Fe₂Co₂Ni in R3m by MEAM (force field) => wavenumber of the lowest-lying optical phonon at the Brillouin zone centre (negative if imaginary) 76.36 1/cm
InAl3N4 in P3m1, at 8 GPa by GGA-PBEsol => wavenumber of the lowest-lying optical phonon at the Brillouin zone centre (negative if imaginary) 89.53 1/cm, mean high-frequency relative permittivity 5.261
TiVSi₂ in Pmmm by GGA-PBE => wavenumber of the lowest-lying optical phonon at the Brillouin zone centre (negative if imaginary) 75.85 1/cm
VSSe, nanosheet, +1% equibiaxial in-plane strain by GGA-PBE => wavenumber of the lowest-lying optical phonon at the Brillouin zone centre (negative if imaginary) 149.6 1/cm
NbRuCo2 in P4/mmm by GGA-PBE => wavenumber of the lowest-lying optical phonon at the Brillouin zone centre (negative if imaginary) 155.1 1/cm
Pb₄SSe₂Te in Pmm2 by GFN1-xTB (tight binding) => wavenumber of the lowest-lying optical phonon at the Brillouin zone centre (negative if imaginary) 28.52 1/cm
GeSi2N4 in Imma by GGA-PBEsol => wavenumber of the lowest-lying optical phonon at the Brillouin zone centre (negative if imaginary) 171.0 1/cm, mean high-frequency relative permittivity 5.804, directionally averaged long-wavelength refractive index 2.409
NbMoNi₆ in P-6m2 by SevenNet-0 (machine-learned potential) => wavenumber of the lowest-lying optical phonon at the Brillouin zone centre (negative if imaginary) 87.70 1/cm
KBiRu2O6 in P4/mmm by MACE-MPA-0 (machine-learned potential) => wavenumber of the lowest-lying optical phonon at the Brillouin zone centre (negative if imaginary) -113.3 1/cm
LiFeP in P4/nmm, +3% strain applied along the [001] axis by PET-MAD-S 1.6 (machine-learned potential) => wavenumber of the lowest-lying optical phonon at the Brillouin zone centre (negative if imaginary) 244.6 1/cm
ZrCrN2 in P4/mmm by r²SCAN => wavenumber of the lowest-lying optical phonon at the Brillouin zone centre (negative if imaginary) 182.8 1/cm
Al5PAs4 in R3m by GFN1-xTB (tight binding) => wavenumber of the lowest-lying optical phonon at the Brillouin zone centre (negative if imaginary) 39.26 1/cm
CoAl3 in P4/mmm, +0.8% biaxial strain in the (001) plane by GGA-PBEsol => wavenumber of the lowest-lying optical phonon at the Brillouin zone centre (negative if imaginary) 101.2 1/cm
diamond (carbon), -2% strain applied along the [001] axis by non-SCC DFTB (tight binding) => wavenumber of the lowest-lying optical phonon at the Brillouin zone centre (negative if imaginary) 1391 1/cm
Cu₂CaSnSe₄ in I-42m by PET-OMAD-S+D3(BJ) (machine-learned potential) (remark: doubtful: it relaxed to a cell whose proportions differ from the given one's by over 8%) => wavenumber of the lowest-lying optical phonon at the Brillouin zone centre (negative if imaginary) 24.14 1/cm
Ge₇Si in Amm2 by PET-OMAD-S (machine-learned potential) => wavenumber of the lowest-lying optical phonon at the Brillouin zone centre (negative if imaginary) 57.45 1/cm